Calculated properties

## ZrTiN (zirconium titanium nitride) in #59, H$_{i}$
DFT-r2SCAN results
interstitial hydrogen binding energy: 0.87 eV
ΔV on adding one H atom: 0.8 Å³
net spin moment change of the simulation cell after inserting one hydrogen atom: 0.00 Bohr magnetons

## MnCo10B3 in Fm-3m, interstitial H
DFT-r2SCAN results
interstitial hydrogen binding energy: -0.23 eV
ΔV on adding one H atom: 1.0 Å³
net spin moment change of the simulation cell after inserting one hydrogen atom: -1.36 Bohr magnetons
net moment loss −ΔM on addition of one H atom: 1.36 Bohr magnetons

## ZrCuSiAs in #129, H$_{i}$
DFT-r2SCAN results
interstitial hydrogen binding energy: -0.82 eV
ΔV on adding one H atom: 4.0 Å³
net spin moment change of the simulation cell after inserting one hydrogen atom: 0.00 Bohr magnetons

## Pt9Cu3B5 in P-62m, interstitial H
DFT-r2SCAN results
interstitial hydrogen binding energy: -0.65 eV
ΔV on adding one H atom: 3.0 Å³
net spin moment change of the simulation cell after inserting one hydrogen atom: 0.00 Bohr magnetons

## LaNi$_{5}$Ge$_{3}$ (lanthanum nickel germanide) in #63, H$_{i}$
DFT-r2SCAN results
interstitial hydrogen binding energy: 0.09 eV
ΔV on adding one H atom: 2.5 Å³
net spin moment change of the simulation cell after inserting one hydrogen atom: 0.00 Bohr magnetons

## SrAu$_{3}$In$_{3}$ intermetallic in #59, H$_{i}$
DFT-r2SCAN results
interstitial hydrogen binding energy: -0.51 eV
ΔV on adding one H atom: 3.6 Å³
net spin moment change of the simulation cell after inserting one hydrogen atom: 0.00 Bohr magnetons

## Ni$_{2}$GaGe$_{3}$ (nickel gallium germanide) in #20, H$_{i}$
DFT-r2SCAN results
interstitial hydrogen binding energy: -0.95 eV
ΔV on adding one H atom: 7.1 Å³
net spin moment change of the simulation cell after inserting one hydrogen atom: 0.00 Bohr magnetons

## InGaO$_{2}$ (indium gallium oxide) in #166, H$_{i}$
DFT-r2SCAN results
remark: may include the filling of a band
interstitial hydrogen binding energy: -1.00 eV